Simulation summary

We ran RPBE on rescaled r2SCAN geometries on the Al-O pair (Al on W's site and interstitial O) in W in Im-3m (108-site supercell) (remark: not checked against measurements; the interaction reaches far, so further shells and periodic images may matter) and found that its binding energy of the lowest-energy configuration found (positive = attractive) is 1.282 eV. When interstitial I in TiAl3 in I4/mmm (I takes a site of Al and pushes that atom out, under 1 bar of I2, if no compound forms) is calculated with DFT (r2SCAN) (remark: not checked against measurements; the lowest interstitial has a host atom off its site, which may take a high barrier to reach; a lower, broken-up form of the interstitial isn't counted), the log₁₀ c_eq (dissolved I atoms per host atom, T = 100 °C) is -74.7, the log₁₀ c_eq (dissolved I atoms per host atom, T = 400 °C) is -43.5 and the log₁₀ c_eq (dissolved I atoms per host atom, T = 800 °C) is -29.0. We ran HSE06-D3(BJ)//r2SCAN+rVV10 on the reaction C(CH3)3* → H* + CH2C(CH3)2(g) (β-hydride elimination; the group's β H atom goes to the As atom that bore the alkyl) at the two atoms of one dimer (As-C(CH3)3 and bare As) on otherwise clean GaAs(001)-β2(2×4) surface (the dimer is a top one, 2.55 nm² cell) (remark: not checked against measurements; other bonds change too; the surface rearranged as it relaxed) and found that its E_rxn to fully separated products is 1.63 eV, its reaction energy ΔE before by-product desorption, products adsorbed is 1.24 eV and its desorption energy of the gaseous product is 0.39 eV. We ran HSE06 + one-dimensional multiphonon theory on Hf-site Ti (TiHf) in HfZrO₄ (hafnium zirconate) in Pc (net spin 1 μB at charge +1 and 0 μB at charge 0) (remark: the same atoms are lower as another defect; the host also self-traps holes; from an extrapolated curve; such values missed their lab check badly, and real capture can be far faster) and found that its σ_p(T = 300 K) for direct multiphonon capture of a hole at a defect of charge 0 is 2.9e-15 cm², its σ_p(T = 150 K) for direct multiphonon capture of a hole at a defect of charge 0 is 1.6e-15 cm², its σ_p(T = 450 K) for direct multiphonon capture of a hole at a defect of charge 0 is 4.1e-15 cm², its hole trapping coefficient at 300 K via direct multiphonon emission, trap charge state 0 prior to capture is 2.1e-08 cm³/s and its apparent activation energy E_σ for hole capture at charge 0, from the cross-section near 300 K is 0.03 eV. We ran PW6B95-D3(BJ)//ωB97X-D3(BJ) on the gas-phase protolysis Hf(CH3O)4 + HI → Hf(CH3O)3I + CH3OH (remark: the same calculation in ωB97M-V missed its lab check on activation energies) and found that its ΔH‡ (298 K, singlet path, vs. separated reactants) is -13.3 kJ/mol. When a single Mg atom adsorbed on clean TaC(100) (unreacted with the surface) is calculated with RPBE (remark: the same calculation in r2SCAN+rVV10 missed its lab check), the adsorption energy relative to the isolated gas-phase atom (positive = exothermic) is 0.66 eV. When the C–Ge complex (CN–GeSi) in beta-trisilicon tetranitride in P6₃/m (in its lowest form at each charge) is calculated with hybrid DFT (HSE06) (remark: the supercell may bias an open shell's anisotropy; not checked against measurements), the hydrostatic strain-induced shift in formation energy for charge state q = 0 at ΔV/V = -1.5% is 193 meV, the hydrostatic strain-induced shift in formation energy for charge state q = 0 at ΔV/V = +1.5% is -189 meV, the change in defect formation energy at -2% biaxial strain in the (001) plane for charge state 0 is 535 meV, the change in defect formation energy at +2% biaxial strain in the (001) plane for charge state 0 is -539 meV, the formation enthalpy change of the defect in charge state 0 with uniaxial loading along [100] to -1% strain, preferred orientation is 66 meV and the formation enthalpy change of the defect in charge state 0 with uniaxial loading along [100] to +1% strain, preferred orientation is -86 meV. When an Au interstitial (Auᵢ) in B₄C (tetraboron carbide) in Cm is calculated with G0W0@r2SCAN + r2SCAN relaxation energies (remark: a lower state may be missing; spin-orbit coupling matters here, and is left out; less sure for a partly filled d or f shell; the host's gap may be too narrow; not converged with the cell's size; not checked against measurements), the (-2/-3) charge transition level above the VBM is 2.66 eV.